First-principles data

We ran HSE06 hybrid DFT on tetragonal intermetallic TiRuRh2 (space group P4/mmm) and found that its C13 is 201.0 GPa, its C33 is 398.2 GPa, its C44 is 179.4 GPa, its Poisson's ratio (Hill) is 0.283, its longitudinal sound velocity vl (polycrystalline) is 6.489 km s⁻¹ and its vt (polycrystal) is 3.568 km s⁻¹.
We ran PET-OMAD-S (machine-learned potential) on tetragonal Ga7PSb6 (space group I-4m2) and found that its C44 is 36.22 GPa, its Poisson's ratio (Hill) is 0.271, its estimated Vickers hardness (empirical correlation) is 4.201 GPa, its longitudinal sound velocity vl (polycrystalline) is 4.029 km s⁻¹, its vt (polycrystal) is 2.258 km s⁻¹ and its Debye temperature derived from elastic moduli is 248.9 K.